Calculated properties

[DFT (PBE)] La2ScTiO6 (space group P4/mmm): DOS within ~0.2 eV of EF = 0.418 states/eV per atom, spin polarization near EF = 19.69 %
[DFT-LDA] Ga₂AlN₃ (space group P3m1, No. 156), P3m1 site ordering, fraction of unlike pairs = 17%: volume = 10.8 Å³ per atom
[WC] Ti₂Co₁₂P₇ (space group P-6, No. 174): net spin moment = 0.21 Bohr magnetons per atom
[r2SCAN meta-GGA] InLu₃O₆ (space group Pm, No. 6): calculated energy band gap = 2.59 eV
[EAM (force field)] Fe₃CoPt₄Ni₄ (space group Pmm2, No. 25), ε_[100] = +2%, uniaxial: strain-induced change in total energy = 1.265 meV/atom, σ (uniaxial, tension positive) = 1.715 GPa
[DFT (PBEsol)] CoNi₂Si₆ (space group Immm, No. 71), -1% (001) biaxial strain: volume = 12.6 Å³ per atom
[MACE-MPA-0 (machine-learned potential)] GeBi₂Te₄ (space group I-4m2, No. 119): min. optical phonon freq. at Γ (imag. as negative) = -89.48 cm^-1
[PET-OMat-S (machine-learned potential)] Al₃AsP₂ (space group P3m1, No. 156): min. optical phonon freq. at Γ (imag. as negative) = 74.93 cm^-1
[PBE0@PBE] Si2N2O (space group Cmc21), -3% biaxial strain in the (010) plane: calculated energy band gap = 7.79 eV
[HSE06@PBE] MgCdS2 (space group R-3m): calculated energy band gap = 2.40 eV
[DFT (PBE)] GeSSe (space group Cc, No. 9) (remark: doubtful): CBM effective mass = 1.03 m0
[r²SCAN+rVV10] InP (space group P4/nmm) (remark: doubtful): DOS at the Fermi level = 0.227 states/eV per atom, average band velocity magnitude at EF = 3.588 10⁵ m/s
[r2SCAN meta-GGA] ordered Hf₀.₈Ti₀.₂Si (space group Immm, No. 71): volume = 18.6 Å³ per atom
[GLLB-SC] cubic CdS (space group F-43m, No. 216): calculated energy band gap = 2.31 eV; vs measured: band gap = 2.42 eV (sphalerite, 298 K)
[HSE06@PBE] SnGeSi4O12 (space group C2), +2% biaxial strain in the (001) plane: calculated minimum direct band gap = 5.507 eV
[B3LYP] ordered Si₀.₅Ge₀.₅ (space group Pmm2, No. 25), +3% (001) biaxial strain (remark: doubtful: the step to a band edge, which was taken from another method's bands, may not hold here): calculated energy band gap = 1.17 eV; vs measured: Si0.5Ge0.5 (alloy, amorphous): optical gap = 1.43 eV (film, hydrogenated a-Si,Ge:H, about 50 at.% Ge, magnetron sputtered, Tauc plot)